{"formula": "GeSSe", "sg": "P3m1", "case": "2D sheet, 1 monolayer", "xc": "DFT-LDA", "cleavage energy [J/m2]": 0.21}
{"formula": "MgSn3O4", "sg": "Pmm2", "case": "sheet, 2 layers", "xc": "r2SCAN+D3(BJ)", "cleavage energy [J/m2]": 0.45}
{"formula": "Sn2SSe3", "sg": "Cm", "case": "2D sheet, 2 monolayers", "xc": "PBE+D3(BJ)", "cleavage energy [J/m2]": 0.36}
{"formula": "Bi2Te3", "sg": "R-3m", "case": "sheet, 2 layers", "xc": "PBEsol+D3", "cleavage energy [J/m2]": 0.53}
{"formula": "Sb2Te3", "sg": "R-3m", "case": "2D sheet, 3 monolayers", "xc": "PBE+D3(BJ)", "cleavage energy [J/m2]": 0.50}
{"formula": "TlF-I", "case": "2D sheet, 4 monolayers", "xc": "rev-vdW-DF2", "cleavage energy [J/m2]": 0.23}
{"formula": "Sb4Se3Te3", "sg": "P-1", "case": "2D sheet, 1 monolayer", "xc": "MACE-MPA-0+D3(BJ) (machine-learned potential)", "cleavage energy [J/m2]": 0.43}
{"formula": "Hf2ZrSe3Te3", "sg": "Cm", "case": "sheet, 1 layer", "xc": "PBE+D3(BJ)", "cleavage energy [J/m2]": 0.44}
{"formula": "Y2Bi2Se3Te3", "sg": "Cm", "case": "2D sheet, 2 monolayers", "xc": "PBE+D3(BJ)", "cleavage energy [J/m2]": 0.56}
{"formula": "MoTe4Br", "sg": "P-1", "case": "2D sheet, 1 monolayer", "xc": "PBE+D3(BJ)", "cleavage energy [J/m2]": 0.41}
{"formula": "ZrSSe", "sg": "P3m1", "case": "2D sheet, 1 monolayer", "xc": "PBE+D3(BJ)", "cleavage energy [J/m2]": 0.43}
{"formula": "alpha-PbO", "sg": "P4/nmm", "case": "sheet, 3 layers", "xc": "rev-vdW-DF2", "cleavage energy [J/m2]": 0.29}
{"formula": "1T-FeCl2", "sg": "P-3m1", "case": "2D sheet, 4 monolayers", "xc": "rev-vdW-DF2", "cleavage energy [J/m2]": 0.25}
{"formula": "TaWMoS6", "sg": "Cm", "case": "2D sheet, 2 monolayers", "xc": "PBE+D3(BJ)", "cleavage energy [J/m2]": 0.62}
{"formula": "As2Se3", "sg": "R-3m", "case": "2D sheet, 2 monolayers", "xc": "PBE+D3", "cleavage energy [J/m2]": 0.34}
{"formula": "HfZrVTe6", "sg": "Cm", "case": "2D sheet, 1 monolayer", "xc": "PBE+D3(BJ)", "cleavage energy [J/m2]": 0.55}
{"formula": "Janus SnSSe", "case": "2D sheet, 4 monolayers", "xc": "DFT-LDA", "cleavage energy [J/m2]": 0.28}
{"formula": "alpha-TiNI", "case": "2D sheet, 1 monolayer", "xc": "PBE+D3(BJ)", "cleavage energy [J/m2]": 0.32}
{"formula": "InGaSe2", "sg": "Pmn2_1", "case": "2D sheet, 2 monolayers", "xc": "MACE-MPA-0+D3(BJ) (machine-learned potential)", "cleavage energy [J/m2]": 0.29}
{"formula": "SnO2", "sg": "P63mc", "case": "sheet, 2 layers", "xc": "DFT-LDA", "cleavage energy [J/m2]": 0.32}
{"formula": "SnO", "sg": "Pmn21", "case": "sheet, 1 layer", "xc": "optB86b-vdW", "remark": "doubtful: it includes the strain energy of another functional's geometry", "cleavage energy [J/m2]": 0.38}
{"formula": "WMoS2Se2", "sg": "Cm", "case": "2D sheet, 5 monolayers", "xc": "r2SCAN+D3(BJ)", "cleavage energy [J/m2]": 0.48}
{"formula": "Sb2Se2Te", "sg": "R3m", "case": "2D sheet, 2 monolayers", "xc": "PBE+D3(BJ)", "cleavage energy [J/m2]": 0.48}
{"formula": "Ga2TeSe", "sg": "R3m", "case": "2D sheet, 3 monolayers", "xc": "PBE+D3(BJ)", "cleavage energy [J/m2]": 0.34}
{"formula": "BiSbTe3", "sg": "P21/m", "case": "sheet, 2 layers", "xc": "PBE+D3(BJ)", "cleavage energy [J/m2]": 0.45}
{"formula": "2H-GaS", "case": "2D sheet, 2 monolayers", "xc": "PET-OMAD-S+D3(BJ) (machine-learned potential)", "cleavage energy [J/m2]": 0.45}
{"formula": "WMoS3Te", "sg": "Pm", "case": "2D sheet, 1 monolayer", "xc": "PET-OMat-S+D3(BJ) (machine-learned potential)", "cleavage energy [J/m2]": 0.53}
{"formula": "C", "sg": "R-3m", "case": "2D sheet, 1 monolayer", "xc": "DFT-LDA", "cleavage energy [J/m2]": 0.16}
{"formula": "epsilon-InSe", "case": "2D sheet, 1 monolayer", "xc": "PBE+D3", "cleavage energy [J/m2]": 0.28}
{"formula": "HfPt3Se8", "sg": "P2/m", "case": "2D sheet, 1 monolayer", "xc": "PBE+D3(BJ)", "cleavage energy [J/m2]": 0.49}
{"formula": "WMoSTe3", "sg": "Cm", "case": "2D sheet, 1 monolayer", "xc": "PBE+D3(BJ)", "cleavage energy [J/m2]": 0.57}
{"formula": "BiTaSe4", "sg": "Cm", "case": "sheet, 1 layer", "xc": "PBE+D3(BJ)", "cleavage energy [J/m2]": 0.44}